First-principles data

| compound | system | method | remark | log10 of the zero-point-corrected reverse rate per second (at 125 °C) | log10 of the zero-point-corrected reverse rate per second (at 400 °C) |
|---|---|---|---|---|---|
| regular bond between two germanium atoms near the Ge(001)/GeO2 interface | 1.1 Å into the Ge from interface 1, total charge 0, reaction: Ge-Ge + HCl → Ge-Cl + H-Ge | RPBE + transition-state theory with a kT/h prefactor | one path at one site in one model; may include a change elsewhere in the stack; an end point may not be fully relaxed; the path dips below its end; not checked against measurements | 7.5 | 9.9 |
| O vacancy near the interface of SiO2 on 4H-SiC, polar (0001)/(000-1) faces | 3.1 Å into the amorphous SiO2 from interface 1, the Si face, (0001), of 4H-SiC against SiO2, total charge 0, reaction: Si-Si + NH3 → Si-NH2 + H-Si | r2SCAN + transition-state theory with a kT/h prefactor | one path at one site in one model; the bonds that change differ from those named; an end point may not be fully relaxed; the products have a lower arrangement; not checked against measurements | -13.0 | -2.2 |
| an O vacancy near the interface of Al2O3 on cation-terminated In0.5Ga0.5As(001) | 0.0 Å into the amorphous Al2O3 from interface 2, the lower cation-terminated (001) face of In0.5Ga0.5As against Al2O3, total charge +1, reaction: H in the O vacancy → the vacancy + H on a nearby anion | HISS + transition-state theory with a kT/h prefactor | one path at one site in one model; the products have a lower arrangement; not checked against measurements | 3.6 | 7.6 |
| Si dangling bond back-bonded to three Si atoms near the HfSiO4/Si(001) interface | 0.5 Å into the Si from interface 2, the lower (001) face of Si against HfSiO4, total charge 0, reaction: Si• + H2O → Si-OH + H | HISS + transition-state theory with a kT/h prefactor | one path at one site in one model; the released atom ends up bonded, not free; an end point may not be fully relaxed; more than one step, with one saddle converged; not checked against measurements | -1.0 | 4.9 |
| Ge dangling bond with two Ge and one Si back-bond near the SiO2/Si0.25Ge0.75(001) interface, the Si0.25Ge0.75 relaxed | 0.5 Å into the Si0.25Ge0.75 from interface 2, total charge 0, reaction: Ge-H + H2O → Ge-OH + H2 | r2SCAN + transition-state theory with a kT/h prefactor | one path at one site in one model; the products have a lower arrangement; not checked against measurements | 0.8 | 6.0 |
| O vacancy near the interface of SiO2 on polar Al0.25Ga0.75N surfaces | 1.4 Å into the amorphous SiO2 from interface 1, the metal face, (0001), of Al0.25Ga0.75N against SiO2, total charge +1, reaction: H in the O vacancy → the vacancy + H on a nearby anion | r2SCAN + transition-state theory with a kT/h prefactor | one path at one site in one model; the products have a lower arrangement; not checked against measurements | -6.3 | 1.8 |
| Si dangling bond back-bonded to two Si and one O near the Al2O3/Si(001) interface | 0.6 Å into the Si from interface 1, the upper (001) face of Si against Al2O3, total charge 0, reaction: among the atoms of Si-H + HCl, a step that breaks Si-H and O-H and forms Si-Cl, Al-O and H-H | RPBE + transition-state theory with a kT/h prefactor | one path at one site in one model; a more direct path may be much lower; the products have a lower arrangement; not checked against measurements | 5.8 | 8.9 |
| Ge dangling bond back-bonded to three Ge atoms near the SiO2/Ge(001) interface | 1.1 Å into the Ge from interface 2, total charge 0, reaction: Ge-H → bare Ge + H in a nearby bond | r2SCAN + transition-state theory with a kT/h prefactor | one path at one site in one model; the products have a lower arrangement; not checked against measurements | 6.3 | 9.2 |
| near-interface Si dangling-bond defect (two Ge neighbors, one O neighbor) in HfO2/SiO2/strained Si0.75Ge0.25(001) (lattice-matched in plane to Si) | 0.4 Å into the Si0.75Ge0.25 from interface 4, the lower (001) face of Si0.75Ge0.25 against SiO2, total charge 0, reaction: Si• + HF → Si-F + H | RPBE + transition-state theory with a kT/h prefactor | one path at one site in one model; the released atom ends up bonded, not free; an end point may not be fully relaxed; more than one step, with one saddle converged; not checked against measurements | -13.7 | -2.6 |
| Si dangling bond with one Ge, one O and one Si neighbour near the interface of HfO2/SiO2 on (001)-oriented Si0.5Ge0.5 strained to Si | 0.4 Å into the Si0.5Ge0.5 from interface 4, the lower (001) face of Si0.5Ge0.5 against SiO2, total charge 0, reaction: Si• + H2O → Si-OH + H | HISS + transition-state theory with a kT/h prefactor | one path at one site in one model; the released atom ends up bonded, not free; not checked against measurements | -8.2 | 0.7 |
| O monovacancy near the interface of Al2O3-capped, In-terminated InAs(001) | 0.4 Å into the amorphous Al2O3 from interface 1, the upper cation-terminated (001) face of InAs against Al2O3, total charge 0, reaction: the O vacancy + H2 → 2 H on its cations | r2SCAN+rVV10 + transition-state theory with a kT/h prefactor | one path at one site in one model; the H2 is bound to the site; an end point may not be fully relaxed; may include a change elsewhere in the stack; not checked against measurements | 1.5 | 6.4 |
| •Si≡O3 defect near the SiO2/Si(001) interface | 3.1 Å into the amorphous SiO2 from interface 1, total charge 0, reaction: Si• + HF → Si-F + H | HISS + transition-state theory with a kT/h prefactor | one path at one site in one model; the products have a lower arrangement; not checked against measurements | -12.6 | -2.0 |
| Si dangling bond back-bonded to three N atoms near the interface of Si3N4 on the polar faces of Al0.25Ga0.75N | 5.1 Å into the amorphous Si3N4 from interface 2, the N face, (000-1), of Al0.25Ga0.75N against Si3N4, total charge 0, reaction: Si• + NH3 → Si-NH2 + H | r2SCAN + transition-state theory with a kT/h prefactor | one path at one site in one model; the bonds that change differ from those named; not checked against measurements | 9.6 | 11.2 |
| SiO2 on Si0.75Ge0.25(001) strained to the silicon lattice | Si dangling bond (backed by two Si and one Ge, a model of the Pb1 centre) near the interface, 1.0 Å into the Si0.75Ge0.25 from interface 1, total charge 0, reaction: Si-H + NH3 → Si-NH2 + H2 | HISS + transition-state theory with a kT/h prefactor | one path at one site in one model; the bonds that change differ from those named; an end point may not be fully relaxed; not checked against measurements | -11.9 | -1.5 |
| V_N near the Al0.25Ga0.75N/GaN(0001) interface, with the Al0.25Ga0.75N pseudomorphic | 1.6 Å into the GaN from interface 1, the Ga face, (0001), of GaN against Al0.25Ga0.75N, total charge +1, reaction: the N vacancy + H2 → 2 H on its cations | r2SCAN + transition-state theory with a kT/h prefactor | one path at one site in one model; not checked against measurements | -11.7 | -1.4 |
| non-defective N atom near the Si4O5N2/Si(001) interface | 0.6 Å into the Si from interface 1, total charge +1, reaction: H in a bond of the channel → H on the interface's N | r2SCAN + transition-state theory with a kT/h prefactor | one path at one site in one model; the products have a lower arrangement; not checked against measurements | 1.4 | 6.4 |